Relaxed structures from a DFT study of an As vacancy near the interface of Al2O3 on In0.5Ga0.5As(110)

They can include metastable forms and reference structures, such as a clean host or a free molecule. Learned potentials proposed many of the starting structures, and made any amorphous part.

A periodic cell (Al60As53Ga30H4In24O90, charge -1), relaxed in r2SCAN:
261
Lattice="11.849 0 0 0 12.4576 0 0.4713 -0.3127 30.4117" pbc="T T T"
As 1.636 4.07 0.182
As 1.617 8.169 0.22
As 7.374 8.268 0.201
As 1.613 12.35 0.33
As 7.822 4.163 0.432
Ga 3.084 6.127 0.521
Ga 9.087 1.926 0.635
Ga 8.915 6.468 0.68
Ga 8.944 10.06 0.737
As 7.732 12.296 0.804
Ga 2.72 2.014 0.882
Ga 2.73 10.229 0.855
H 8.526 12.321 2.094
In 0.215 4.07 2.396
In 6.11 4.101 2.5
In 6.066 8.149 2.489
In 0.266 8.166 2.471
In 0.157 12.295 2.522
As 4.44 2.047 2.632
As 4.429 6.102 2.615
As 10.431 6.146 2.592
As 4.402 10.185 2.644
As 10.471 1.975 2.654
As 10.429 10.187 2.686
In 5.839 12.331 2.711
As 1.68 4.024 4.618
As 7.637 4.005 4.642
As 7.618 8.137 4.628
Ga 8.985 1.923 4.682
Ga 3.051 1.957 4.718
Ga 3.114 6.063 4.701
Ga 9.022 6.082 4.67
As 1.722 8.127 4.659
Ga 3.053 10.214 4.727
Ga 8.979 10.211 4.717
As 1.706 12.305 4.657
As 7.587 12.299 4.698
In 6.038 3.965 6.748
In 11.944 3.96 6.717
In 6.033 8.105 6.733
In 11.934 8.12 6.713
In 11.937 12.277 6.728
As 4.415 1.898 6.789
As 10.327 1.89 6.768
As 4.427 6.029 6.787
As 10.345 6.037 6.762
As 4.434 10.188 6.765
As 10.333 10.198 6.795
In 6.017 12.277 6.806
As 1.656 3.919 8.836
Ga 3.022 6.001 8.837
As 1.664 8.084 8.803
As 7.616 8.082 8.828
Ga 3.036 10.162 8.81
As 1.663 12.236 8.817
Ga 3.045 1.853 8.874
Ga 8.967 1.868 8.87
As 7.599 3.945 8.858
Ga 8.981 6.008 8.854
Ga 8.973 10.167 8.903
As 7.613 12.245 8.876
As 4.424 10.128 10.844
As 4.441 1.825 10.941
In 11.886 3.906 10.925
As 4.342 5.987 10.923
In 5.975 8.034 10.88
In 11.915 8.071 10.892
In 11.917 12.191 10.914
As 10.301 1.815 10.957
In 5.992 3.923 10.955
As 10.293 5.984 10.951
As 10.278 10.12 11.024
In 6.052 12.183 10.987
Ga 3.024 10.109 12.868
As 1.767 12.238 12.905
Ga 3.044 1.875 12.996
As 1.64 3.923 13.006
Ga 2.928 6.041 12.97
As 7.48 7.903 13.01
Ga 8.936 1.733 13.07
As 7.528 3.809 13.091
Ga 8.896 5.881 13.052
As 1.513 8.139 13.054
As 7.631 12.075 13.101
Ga 8.977 9.873 13.251
In 11.792 11.758 14.735
In 11.325 8.846 14.833
As 4.412 10.088 14.931
As 10.544 1.677 14.972
As 10.343 6.153 15.02
In 11.836 3.987 15.052
As 4.222 5.932 15.067
In 5.9 7.941 15.117
As 4.316 1.824 15.167
In 5.933 3.877 15.226
In 6.015 12.194 15.196
Ga 2.407 6.358 16.718
Ga 8.922 9.836 16.695
Ga 2.746 9.86 16.698
As 1.673 12.145 16.862
Ga 2.683 2.047 17.027
As 7.92 3.522 17.043
Ga 8.969 5.782 17.044
As 0.914 8.277 16.972
Ga 9.374 1.204 17.07
As 7.492 7.779 17.239
As 7.704 11.919 17.176
As 1.245 4.144 17.371
H 3.552 9.5 18.065
O 10.396 9.972 18.087
Al 11.564 11.306 18.216
O 3.376 6.75 18.284
H 7.216 3.615 18.39
O 10.662 0.338 18.489
O 3.424 1.555 18.8
O 9.858 5.503 18.918
Al 2.258 0.196 19.213
O 10.457 2.767 19.247
O 4.656 4.345 19.185
Al 11.161 4.319 19.178
Al 3.886 8.082 19.354
O 5.292 9.204 19.53
Al 3.297 5.531 19.627
Al 7.112 8.583 19.614
O 8.07 10.039 19.562
O 0.818 11.236 19.611
Al 9.839 9.345 19.686
Al 11.229 1.359 19.823
Al 3.936 2.835 19.935
O 8.871 7.858 19.873
O 6.295 11.785 19.976
O 1.17 1.294 20.207
O 5.92 2.486 20.229
Al 6.07 4.246 20.241
O 3.298 11.441 20.173
O 2.532 3.947 20.295
O 1.618 6.159 20.347
Al 8.921 6.207 20.269
O 2.431 8.679 20.297
Al 4.958 10.759 20.317
O 7.235 5.585 20.441
O 4.437 6.749 20.454
Al 1.946 10.324 20.531
O 11.405 8.703 20.629
Al 6.393 0.89 20.674
Al 8.201 11.314 20.722
O 9.995 10.809 20.823
Al 1.012 7.677 20.902
O 8.145 0.693 20.964
O 11.519 4.487 20.951
O 6.722 8.082 21.378
Al 1.439 4.709 21.489
Al 5.835 6.5 21.519
O 10.765 1.196 21.581
O 3.62 2.156 21.62
Al 1.907 1.9 21.719
O 5.346 4.639 21.838
O 9.704 6.135 21.929
Al 11.19 10.1 21.92
O 5.464 0.601 22.093
Al 9.117 1.545 22.117
O 1.225 10.136 22.132
O 5.028 10.372 22.089
Al 10.318 4.475 22.26
O 7.738 10.643 22.361
O 8.925 3.291 22.518
Al 6.474 9.384 22.528
O 1.138 3.184 22.585
O 0.577 7.182 22.666
O 2.515 5.419 22.795
O 1.504 0.575 22.91
Al 4.884 2.133 22.942
Al 11.573 0.525 23.019
Al 10.642 7.313 22.988
O 5.149 6.701 23.127
O 10.465 9.03 23.165
Al 4.857 11.793 23.228
Al 4.254 5.13 23.274
O 11.079 11.377 23.298
O 8.955 0.602 23.626
Al 1.999 9.796 23.681
O 11.202 4.553 23.75
O 2.889 8.288 23.796
O 6.547 2.188 23.858
Al 1.957 6.71 23.906
Al 8.007 11.528 23.898
O 4.325 3.535 24.034
Al 7.755 3.478 24.03
O 4.153 0.872 24.088
O 3.246 11.025 24.103
O 6.143 8.848 24.154
O 6.32 11.859 24.246
O 11.225 1.66 24.315
Al 0.527 3.087 24.303
Al 2.424 0.641 24.441
Al 4.525 7.748 24.381
O 7.114 4.936 24.58
O 10.195 6.872 24.64
Al 10.763 10.165 24.575
O 3.6 6.147 24.9
O 0.748 9.809 24.899
O 8.905 10.435 24.938
O 2.113 2.3 24.991
Al 6.184 0.936 25.184
Al 9.574 1.392 25.176
O 8.926 3.049 25.301
Al 11.289 5.467 25.282
O 0.946 6.522 25.42
Al 3.737 2.881 25.556
O 7.829 0.644 25.93
O 12.135 3.94 25.863
Al 6.575 8.615 25.867
Al 3.329 11.063 25.939
O 2.103 -0.119 26.01
O 7.568 7.136 26.064
O 4.85 8.255 26.108
Al 6.928 5.417 26.226
Al 9.319 7.147 26.158
O 5.076 1.874 26.295
O 4.911 11.409 26.348
O 10.807 10.373 26.363
Al 3.826 5.702 26.611
O 3.043 4.075 26.732
O 10.166 1.527 26.837
O 10.24 5.755 26.769
O 2.539 9.763 26.833
Al 0.685 10.015 26.76
Al 9.019 10.188 26.765
O 7.182 9.901 26.911
O 5.43 5.486 26.984
Al 9.053 3.144 27.114
Al 1.371 3.751 27.243
Al 1.24 6.909 27.169
O 9.481 8.466 27.311
O 7.785 4.394 27.439
O 2.961 7.037 27.459
Al 3.791 8.645 27.513
O 12.187 8.358 27.608
Al 7.967 0.431 27.696
Al 5.785 10.778 27.704
Al 1.8 0.413 27.752
O 0.984 2.059 27.81
O 0.531 11.554 27.936
Al 4.998 1.277 28.044
O 0.795 5.352 27.964
O 9.123 11.561 27.956
O 6.328 -0.048 28.249
Al 11.125 1.942 28.234
O 8.11 2.078 28.242
O 3.412 0.67 28.263
O 10.446 3.595 28.313
Al 10.904 5.294 28.351
O 4.805 9.599 28.53
Al 10.697 8.329 28.638
Al 7.001 3.399 28.802
Al 10.764 11.557 28.781
O 5.484 2.648 28.961
O 10.543 6.675 29.37
O 10.721 0.789 29.495
O 10.608 9.892 29.508
H 4.628 5.82 29.785

A periodic cell (Al60As53Ga30H4In24O90, charge -3), relaxed in r2SCAN:
261
Lattice="11.849 0 0 0 12.4576 0 0.4713 -0.3127 30.4117" pbc="T T T"
As 1.647 4.068 0.155
As 1.637 8.168 0.19
As 7.378 8.26 0.174
As 1.637 12.353 0.306
As 7.839 4.167 0.432
Ga 3.1 6.122 0.489
Ga 9.097 1.923 0.628
Ga 8.926 6.472 0.676
Ga 8.94 10.061 0.703
Ga 2.767 10.226 0.802
As 7.734 12.297 0.781
Ga 2.744 2.018 0.851
H 8.528 12.313 2.071
In 0.231 4.066 2.378
In 0.287 8.163 2.447
In 6.124 4.098 2.497
In 6.075 8.142 2.47
In 0.177 12.29 2.499
As 4.451 2.049 2.603
As 10.489 1.967 2.632
As 4.44 6.095 2.579
As 10.448 6.145 2.571
As 4.416 10.183 2.604
As 10.443 10.182 2.618
In 5.847 12.333 2.698
As 1.687 4.018 4.597
As 7.658 3.995 4.625
As 1.739 8.117 4.629
As 7.627 8.127 4.597
Ga 8.995 10.201 4.638
As 1.724 12.297 4.629
Ga 9 1.909 4.664
Ga 3.062 1.953 4.696
Ga 3.128 6.051 4.67
Ga 9.04 6.076 4.658
Ga 3.071 10.203 4.699
As 7.597 12.289 4.67
As 10.343 1.872 6.737
In 0.105 3.946 6.713
In 6.06 3.95 6.741
As 4.442 6.009 6.741
As 10.355 6.026 6.744
In 0.108 8.101 6.701
In 6.044 8.087 6.72
As 4.451 10.176 6.727
As 10.357 10.183 6.671
In 0.108 12.263 6.713
As 4.424 1.893 6.757
In 6.026 12.273 6.792
As 1.658 3.9 8.826
As 7.62 3.923 8.841
Ga 3.036 5.977 8.801
As 1.687 8.058 8.78
As 7.62 8.073 8.802
Ga 3.057 10.138 8.791
Ga 8.997 10.155 8.75
As 1.687 12.219 8.792
As 7.622 12.229 8.845
Ga 3.056 1.835 8.859
Ga 8.983 1.844 8.851
Ga 8.99 6.002 8.856
As 4.435 10.118 10.817
As 10.336 10.09 10.766
As 4.429 1.786 10.929
As 10.314 1.795 10.93
In 5.991 3.88 10.937
In 11.887 3.898 10.941
As 4.367 5.944 10.86
As 10.301 5.986 10.946
In 5.974 8.011 10.881
In 11.982 8.047 10.928
In 11.937 12.17 10.9
In 6.077 12.161 10.998
Ga 3.005 10.024 12.845
Ga 2.942 6.057 12.905
As 1.72 12.163 12.946
Ga 8.919 1.699 13.043
Ga 2.998 1.817 12.998
As 1.648 3.915 13.013
Ga 8.861 5.886 13.046
As 7.492 7.936 12.988
Ga 9.197 9.817 12.992
As 7.524 3.787 13.063
As 1.51 8.075 13.124
As 7.689 12.001 13.066
In 11.683 11.748 14.793
As 10.519 1.708 14.949
As 4.427 10.078 14.896
As 4.225 5.916 15.025
As 10.272 6.162 15.044
In 10.888 8.958 14.959
As 4.327 1.782 15.142
In 11.798 4.021 15.051
In 5.913 7.929 15.13
In 5.92 3.858 15.204
In 6.075 12.148 15.196
Ga 2.736 9.841 16.642
Ga 2.393 6.378 16.679
Ga 9.048 9.819 16.691
As 0.882 8.292 16.83
As 1.683 12.136 16.884
Ga 9.28 1.143 16.991
Ga 2.685 2.024 17.009
As 7.886 3.507 17.049
Ga 8.866 5.792 17.052
As 7.42 7.776 17.304
As 7.647 11.878 17.253
As 1.233 4.137 17.371
H 3.538 9.443 18.027
O 10.43 9.985 18.235
Al 11.561 11.32 18.245
O 3.344 6.753 18.271
H 7.131 3.575 18.376
O 10.675 0.368 18.484
O 3.43 1.564 18.817
O 9.831 5.501 18.944
Al 2.255 0.211 19.218
Al 11.137 4.325 19.192
O 4.648 4.355 19.188
Al 3.864 8.101 19.321
O 10.414 2.793 19.375
Al 3.285 5.544 19.612
Al 7.085 8.584 19.623
O 5.262 9.223 19.562
O 8.047 10.039 19.624
O 0.806 11.273 19.66
Al 11.223 1.366 19.826
Al 9.81 9.358 19.757
Al 3.929 2.849 19.938
O 8.854 7.866 19.929
O 6.288 11.779 20.048
O 1.169 1.322 20.213
Al 6.061 4.26 20.24
O 3.291 11.459 20.204
O 5.91 2.502 20.257
O 2.531 3.961 20.307
Al 8.905 6.212 20.282
O 2.413 8.7 20.302
Al 4.939 10.764 20.349
O 1.628 6.18 20.37
O 4.419 6.765 20.443
O 7.222 5.588 20.483
Al 1.937 10.345 20.549
Al 6.389 0.906 20.684
O 11.381 8.695 20.713
Al 8.172 11.324 20.758
Al 1.009 7.692 20.916
O 9.961 10.817 20.911
O 8.137 0.706 20.988
O 11.535 4.532 20.967
O 6.693 8.095 21.402
Al 1.442 4.727 21.494
Al 5.811 6.515 21.514
O 10.776 1.18 21.598
O 3.616 2.172 21.634
Al 1.904 1.915 21.72
O 5.317 4.645 21.842
O 9.698 6.144 21.951
Al 11.185 10.112 21.963
O 5.472 0.628 22.121
Al 9.132 1.554 22.114
O 5.008 10.388 22.131
O 1.223 10.153 22.16
Al 10.328 4.49 22.26
O 7.713 10.654 22.407
O 8.94 3.299 22.53
Al 6.455 9.393 22.547
O 1.14 3.196 22.596
O 0.583 7.197 22.694
O 2.505 5.428 22.818
O 1.513 0.589 22.921
Al 4.884 2.162 22.942
Al 11.586 0.531 23.031
Al 10.643 7.333 22.984
O 5.135 6.71 23.134
O 10.467 9.044 23.222
Al 4.862 11.821 23.248
Al 4.243 5.14 23.273
O 11.095 11.392 23.35
O 8.953 0.618 23.636
Al 1.998 9.813 23.7
O 11.201 4.551 23.762
O 2.889 8.306 23.827
O 6.554 2.224 23.864
Al 1.953 6.726 23.918
Al 8.002 11.547 23.923
Al 7.779 3.498 24.024
O 4.158 0.902 24.109
O 4.327 3.554 24.05
O 3.233 11.056 24.126
O 6.133 8.853 24.18
O 11.233 1.669 24.326
Al 0.531 3.097 24.307
O 6.316 11.887 24.283
Al 4.523 7.753 24.399
Al 2.43 0.643 24.453
O 7.141 4.954 24.585
O 10.198 6.87 24.641
Al 10.767 10.181 24.613
O 3.598 6.159 24.917
O 0.757 9.824 24.932
O 2.113 2.305 25.005
O 8.906 10.465 24.972
Al 6.203 0.984 25.18
Al 9.585 1.405 25.174
O 8.938 3.062 25.308
Al 11.292 5.472 25.282
O 0.947 6.527 25.435
Al 3.739 2.881 25.559
O 7.833 0.672 25.939
O 12.142 3.947 25.873
Al 6.571 8.618 25.888
O 2.112 -0.104 26.034
Al 3.319 11.065 25.958
O 7.566 7.14 26.075
O 4.85 8.251 26.137
Al 6.935 5.42 26.229
Al 9.319 7.144 26.152
O 5.09 1.889 26.306
O 10.808 10.373 26.4
O 4.9 11.374 26.376
Al 3.831 5.704 26.619
O 3.05 4.077 26.742
O 10.171 1.529 26.839
O 10.239 5.754 26.771
Al 0.69 10.015 26.783
Al 9.014 10.188 26.784
O 2.54 9.764 26.863
O 7.18 9.896 26.94
O 5.435 5.481 26.986
Al 9.059 3.148 27.116
Al 1.246 6.908 27.18
Al 1.379 3.753 27.251
O 9.479 8.46 27.308
O 7.792 4.398 27.444
O 2.966 7.035 27.473
Al 3.792 8.647 27.541
O 12.189 8.354 27.613
Al 7.967 0.441 27.698
Al 5.784 10.774 27.731
Al 1.811 0.418 27.777
O 0.989 2.061 27.817
O 0.54 11.557 27.942
Al 5.012 1.29 28.049
O 0.799 5.352 27.971
O 9.116 11.569 27.961
Al 11.132 1.944 28.232
O 8.117 2.084 28.248
O 6.33 -0.043 28.254
O 3.426 0.694 28.27
O 10.451 3.595 28.314
Al 10.908 5.294 28.35
Al 10.696 8.325 28.63
O 4.807 9.596 28.569
Al 7.015 3.408 28.813
Al 10.766 11.559 28.766
O 5.498 2.656 28.973
O 10.552 6.676 29.366
O 10.731 0.786 29.486
O 10.61 9.893 29.482
H 4.634 5.81 29.743

A periodic cell (Al60As53Ga30H4In24O90, net moment 1 μB), relaxed in r2SCAN:
261
Lattice="11.849 0 0 0 12.4576 0 0.4713 -0.3127 30.4117" pbc="T T T"
As 1.654 4.081 0.166
As 1.639 8.182 0.196
As 7.371 8.26 0.19
As 1.64 12.373 0.312
As 7.826 4.152 0.426
Ga 3.101 6.138 0.501
Ga 9.084 1.913 0.639
Ga 8.912 6.46 0.676
Ga 8.94 10.047 0.729
Ga 2.753 10.244 0.823
As 7.731 12.287 0.8
Ga 2.748 2.035 0.875
H 8.532 12.306 2.086
In 0.225 4.08 2.375
In 0.278 8.175 2.439
In 6.123 4.114 2.494
In 6.07 8.161 2.478
In 0.173 12.308 2.497
As 10.485 1.983 2.646
As 4.456 2.064 2.633
As 4.441 6.112 2.598
As 10.443 6.155 2.578
As 4.413 10.202 2.628
As 10.445 10.198 2.654
In 5.849 12.347 2.708
As 1.69 4.043 4.601
As 7.663 4.024 4.63
As 1.74 8.145 4.625
As 7.636 8.158 4.607
As 1.722 12.327 4.637
Ga 9.005 1.941 4.675
Ga 3.062 1.979 4.709
Ga 3.126 6.078 4.677
Ga 9.04 6.104 4.655
Ga 3.066 10.235 4.706
Ga 8.995 10.233 4.673
As 7.605 12.322 4.69
In 0.117 3.988 6.704
In 6.065 3.989 6.727
In 0.103 8.143 6.669
In 6.045 8.131 6.704
As 4.457 10.22 6.743
As 10.359 10.228 6.733
In 0.109 12.311 6.705
As 4.435 1.93 6.778
As 10.348 1.92 6.77
As 4.454 6.05 6.756
As 10.362 6.063 6.752
In 6.035 12.312 6.795
As 1.713 8.116 8.741
As 1.688 3.954 8.824
Ga 3.061 6.034 8.802
Ga 8.992 6.047 8.834
As 7.63 8.122 8.8
Ga 3.071 10.203 8.788
Ga 8.982 10.208 8.8
As 1.698 12.277 8.793
Ga 3.076 1.886 8.863
Ga 8.989 1.907 8.87
As 7.614 3.976 8.851
As 7.631 12.288 8.87
In 11.968 8.106 10.807
As 4.459 10.193 10.835
In 5.998 3.949 10.936
In 11.903 3.955 10.894
As 4.392 6.038 10.889
As 10.317 6.038 10.929
In 6.015 8.098 10.867
As 10.347 10.166 10.85
In 11.936 12.262 10.862
As 4.45 1.839 10.961
As 10.311 1.872 10.982
In 6.113 12.225 11.013
Ga 2.981 6.089 12.919
Ga 3.07 10.174 12.856
As 1.715 12.246 12.921
Ga 3.025 1.9 13.007
As 1.671 3.984 12.97
Ga 8.898 5.944 13.004
As 7.555 8.013 12.998
As 1.597 8.179 12.952
Ga 9.19 9.917 13.049
Ga 8.941 1.805 13.106
As 7.523 3.877 13.086
As 7.726 12.093 13.126
In 11.395 8.746 14.641
In 11.706 11.884 14.768
As 4.464 10.21 14.934
In 11.897 4.054 15.019
As 4.218 6.051 15.047
As 10.344 6.199 14.988
As 10.507 1.808 15.074
In 5.918 8.054 15.063
In 6.098 -0.144 15.212
As 4.321 1.891 15.16
In 5.888 3.992 15.194
Ga 2.391 6.425 16.713
Ga 2.792 9.903 16.676
As 0.914 8.38 16.876
As 1.655 12.147 16.856
Ga 2.685 2.056 17.025
As 7.849 3.75 17.018
Ga 8.947 5.949 17.007
As 7.462 7.943 17.227
Ga 9.56 1.525 17.349
As 7.606 0.024 17.373
As 1.257 4.182 17.359
Ga 8.491 10.243 17.487
H 3.544 9.503 18.066
O 10.336 9.978 18.164
Al 11.581 11.247 18.238
H 7.116 3.937 18.343
O 3.342 6.742 18.297
O 10.69 0.261 18.57
O 3.408 1.525 18.793
O 9.843 5.497 18.92
O 10.462 2.668 18.973
Al 11.131 4.288 19.098
Al 2.252 0.161 19.218
O 4.639 4.317 19.184
Al 3.875 8.051 19.374
O 8.068 10.023 19.481
Al 3.273 5.494 19.621
O 5.277 9.173 19.558
O 0.835 11.189 19.627
Al 7.08 8.53 19.65
Al 11.249 1.338 19.836
Al 9.905 9.262 19.759
Al 3.928 2.804 19.931
O 8.845 7.845 19.931
O 6.323 11.682 20.07
O 1.169 1.271 20.214
O 5.918 2.451 20.213
Al 6.062 4.215 20.233
O 3.298 11.417 20.194
O 2.516 3.91 20.281
O 1.564 6.107 20.35
Al 8.915 6.176 20.287
O 2.428 8.641 20.32
Al 4.939 10.713 20.371
O 7.224 5.568 20.454
O 4.42 6.709 20.457
Al 1.955 10.289 20.564
Al 6.389 0.849 20.659
O 11.421 8.66 20.652
Al 8.167 11.271 20.744
O 11.464 4.311 20.886
Al 1.022 7.634 20.942
O 9.948 10.72 20.875
O 8.141 0.653 20.974
O 6.695 8.054 21.398
Al 1.414 4.647 21.479
Al 5.813 6.456 21.533
O 10.744 1.204 21.57
O 3.617 2.13 21.615
Al 1.911 1.858 21.735
O 5.335 4.603 21.834
O 9.737 6.088 21.917
Al 11.191 10.065 21.963
O 5.449 0.565 22.081
Al 9.089 1.507 22.142
O 4.991 10.322 22.133
O 1.221 10.094 22.155
Al 10.315 4.416 22.254
O 7.716 10.579 22.371
O 8.908 3.256 22.516
O 1.127 3.145 22.58
Al 6.441 9.339 22.569
O 0.573 7.143 22.682
O 2.497 5.378 22.785
O 1.488 0.535 22.907
Al 4.879 2.097 22.942
Al 11.557 0.503 23.017
Al 10.642 7.267 23.013
O 5.126 6.664 23.134
O 10.47 8.986 23.191
Al 4.842 11.768 23.244
Al 4.234 5.089 23.276
O 11.072 11.35 23.306
O 8.953 0.552 23.632
O 11.212 4.523 23.735
Al 1.992 9.759 23.712
O 2.878 8.249 23.816
O 6.546 2.149 23.851
Al 1.951 6.662 23.92
Al 7.998 11.48 23.908
Al 7.742 3.448 24.036
O 4.316 3.495 24.032
O 4.14 0.841 24.082
O 3.22 11.008 24.123
O 6.127 8.797 24.186
O 6.315 11.831 24.243
O 11.207 1.634 24.308
Al 0.525 3.048 24.308
Al 2.412 0.587 24.448
Al 4.51 7.702 24.407
O 7.099 4.906 24.578
O 10.17 6.815 24.646
Al 10.756 10.136 24.599
O 3.58 6.098 24.904
O 0.733 9.78 24.916
O 8.899 10.396 24.947
O 2.103 2.256 24.978
Al 6.187 0.905 25.19
Al 9.562 1.356 25.186
O 8.918 3.016 25.3
Al 11.276 5.421 25.288
O 0.928 6.482 25.423
Al 3.725 2.839 25.555
O 7.829 0.611 25.932
O 12.123 3.898 25.865
Al 6.558 8.567 25.902
O 2.089 -0.149 26.028
Al 3.318 11.038 25.968
O 7.553 7.092 26.082
O 4.834 8.203 26.134
Al 6.914 5.377 26.229
Al 9.304 7.102 26.171
O 5.075 1.842 26.29
O 4.911 11.365 26.341
O 10.796 10.348 26.381
Al 3.808 5.658 26.621
O 3.026 4.031 26.73
O 10.162 1.497 26.84
O 10.229 5.712 26.776
O 2.528 9.729 26.847
Al 0.675 9.986 26.78
Al 9.007 10.152 26.779
O 7.172 9.863 26.926
O 5.413 5.435 26.98
Al 9.048 3.114 27.118
Al 1.224 6.874 27.173
Al 1.358 3.716 27.255
O 9.472 8.429 27.311
O 7.778 4.361 27.438
O 2.944 6.995 27.462
Al 3.773 8.607 27.537
O 12.174 8.324 27.611
Al 7.96 0.401 27.704
Al 5.775 10.748 27.712
Al 1.793 0.38 27.778
O 0.977 2.026 27.822
Al 4.998 1.251 28.044
O 0.781 5.317 27.965
O 0.524 11.519 27.95
O 9.11 11.53 27.962
O 6.32 -0.076 28.247
O 3.417 0.633 28.246
Al 11.118 1.909 28.24
O 8.102 2.049 28.244
O 10.439 3.56 28.319
Al 10.894 5.26 28.361
O 4.79 9.574 28.54
Al 10.687 8.298 28.64
Al 6.996 3.372 28.807
Al 10.753 11.528 28.783
O 5.477 2.621 28.967
O 10.538 6.646 29.373
O 10.714 0.758 29.499
O 10.601 9.863 29.504
H 4.646 5.827 29.767
